Within PBE, a 2D sheet of ordered Hf0.75Zr0.25Se2 (uniaxially strained by +6% along a shortest lattice vector) is found to have a CBM depth below vacuum of 5.0 eV. A 2D sheet of bismuth gallium sulfide BiGaS3 was studied in TPSS, where its CBM depth below vacuum equals 4.2 eV. Within PBEsol, a 2D sheet of Hf2TiS5Se (in the Hf2ZrS5Se lattice) is found to have a CBM depth below vacuum of 5.6 eV. Within PBEsol, a 2D sheet of Sb2SeTe2 (uniaxially strained by -1.5% along a shortest lattice vector) (remark: doubtful) is found to have a CBM depth below vacuum of 4.1 eV. A 2D sheet of SnSSe (in the TiSSe lattice) was studied in HSE03 (remark: doubtful), where its CBM depth below vacuum equals 4.4 eV. Within HSE06, a 2D sheet of ordered Ge0.25Sn0.75O (remark: doubtful) is found to have a CBM depth below vacuum of 2.6 eV. Within HSE06, a 2D sheet of ordered WS1.5Se0.5 (remark: doubtful) is found to have a CBM depth below vacuum of 3.3 eV. A 2D sheet of GaSe (gallium(II) selenide) (εyy = +3%, other strain components zero, y in-plane and ⊥ shortest lattice vector) was studied in PBE, where its CBM depth below vacuum equals 4.3 eV. A 2D sheet of WSeS (tungsten sulfoselenide) (uniaxially strained by +1.5% along a shortest lattice vector) was studied in PBE (remark: doubtful), where its CBM depth below vacuum equals 3.7 eV. Within r2SCAN, a 2D sheet of lead tin chloride PbSnCl4 (uniaxially strained by +2% along a shortest lattice vector) is found to have a CBM depth below vacuum of 4.3 eV. A 2D sheet of ordered W0.5Mo0.5Te2 (-0.8% in-plane biaxial strain) was studied in LDA, where its CBM depth below vacuum equals 3.8 eV. A 2D sheet of Bi2Te3 (bismuth(III) telluride) was studied in HSE06, where its CBM depth below vacuum equals 4.3 eV. A 2D sheet of niobium rhodium sulfide NbRhS4 was studied in HSE06, where its CBM depth below vacuum equals 5.5 eV. Within PBE, a sheet of Sb2Se2Te (+0.75% uniaxial strain in its plane, at right angles to a shortest lattice vector) is found to have a CBM depth below vacuum of 4.8 eV. Within PBEsol, a 2D sheet of ordered GaTe0.5Se0.25S0.25 (remark: doubtful) is found to have a CBM depth below vacuum of 3.9 eV. Within r2SCAN, a 2D sheet of ordered ZrS0.25Se1.75 is found to have a CBM depth below vacuum of 5.2 eV.